First-principles data

unsupported 6-cation-layer (010) slab cleaved from ferroelectric o-HfO₂ (Pca21), polar axis along c, 1 O replaced by NH on each surface per 26 Å² cell | r²SCAN+rVV10 (remark: the same calculation in HSE06 missed its lab check; sensitive to the arrangement of H; the k-mesh can miss a band edge) | ionization energy from the bulk VBM averaged over both surfaces 7.01 eV
free-standing (011) slab of monoclinic (P21/c) ZrO₂ with 8 cation layers, before adsorption | HSE06 on r²SCAN+rVV10 geometries (remark: not checked against measurements; the k-mesh can miss a band edge) | ionisation potential averaged over the two faces 6.99 eV | mean electron affinity of the two faces 1.70 eV | computed E_gap (counting any surface states) 5.3 eV